According to r2SCAN meta-GGA, As on the Si site (5-fold site) in orthorhombic calcium platinum gallium silicide (Ca₂Pt₄GaSi₃) (C222) (1 out of 9) has a substitutional energy of 0.42 eV.

At the optB88-vdW level, Sb on the As site (site 3 of 3) in monoclinic ScAs₃S₆ (P2₁/m) (1 out of 12) (remark: doubtful: it includes the strain energy of another functional's geometry) shows a substitutional energy of -0.30 eV.